orthorhombic CdSe (space group Cmc2<sub>1</sub>) by PET-OMAD-S (machine-learned potential) -> bulk modulus 51 GPa; vs expt.: CdSe (P63mc): bulk modulus 55 GPa
cubic MgCaScIn (space group F-43m) by HSE06 -> bulk modulus 46 GPa
Al4NP3 (space group Amm2) by GFN1-xTB (tight binding) -> bulk modulus 72 GPa
hexagonal YMnPb (space group P6<sub>3</sub>/mmc) by MACE-MPA-0 (machine-learned potential) -> bulk modulus 64 GPa
WMoTiC3 (space group P-6) by GGA-PBEsol -> bulk modulus 321 GPa
tetragonal HfZnGa<sub>2</sub> (space group P4/mmm) by LDA -> bulk modulus 127 GPa
tetragonal SrAgZn (space group P4/nmm) by PET-MAD-S 1.6 (machine-learned potential) -> bulk modulus 35 GPa
monoclinic Sr<sub>4</sub>SeSBr<sub>4</sub> (space group C2/m) by PET-MAD-S 1.6+D3(BJ) (machine-learned potential) -> bulk modulus 23 GPa
cubic Mg<sub>3</sub>Sr (space group Fm-3m) by r²SCAN -> bulk modulus 29 GPa
tetragonal Zr<sub>2</sub>CoAl<sub>8</sub> (space group P4/mmm) by MACE-MPA-0 (machine-learned potential) -> bulk modulus 121 GPa
rhombohedral BaPdAg<sub>2</sub> (space group R-3m) by GGA-PBEsol -> bulk modulus 51 GPa
TiGeAs (space group P4/nmm) by MACE-MPA-0 (machine-learned potential) -> bulk modulus 126 GPa
monoclinic GaAl<sub>2</sub>BN<sub>4</sub> (space group Pm) by PET-OMAD-S (machine-learned potential) -> bulk modulus 217 GPa
HgZn3S3Te (space group P3m1) by PET-MAD-S 1.6 (machine-learned potential) -> bulk modulus 61 GPa
monoclinic Cu<sub>2</sub>HgSiSSe<sub>3</sub> (space group Cm) by GGA-PBEsol -> bulk modulus 72 GPa
tetragonal Ti<sub>3</sub>WRu<sub>2</sub> (space group P4/mmm) by PET-MAD-S 1.6 (machine-learned potential) -> bulk modulus 170 GPa
tetragonal CuAl<sub>3</sub>As<sub>2</sub>Se<sub>2</sub> (space group P-4m2) by GGA-PBEsol -> bulk modulus 73 GPa
LiAuTe (space group P63mc) by GGA-PBEsol -> bulk modulus 59 GPa
rhombohedral GaAl<sub>5</sub>N<sub>5</sub>As (space group R3) by GGA-PBEsol -> bulk modulus 159 GPa
cubic HfRuCoSi (space group F-43m) by HSE06 -> bulk modulus 204 GPa
monoclinic La<sub>2</sub>CuAgPt<sub>4</sub>Zn<sub>4</sub> (space group P2/m) by SevenNet-0 (machine-learned potential) -> bulk modulus 129 GPa
tetragonal BaMnSb (space group P4/nmm) by GGA-PBEsol (remark: not the ground state) -> bulk modulus 41 GPa
orthorhombic YCuC<sub>2</sub> (space group Amm2) by MACE-MPA-0 (machine-learned potential) -> bulk modulus 136 GPa
orthorhombic LiAgO (space group Cmmm) by HSE06 -> bulk modulus 81 GPa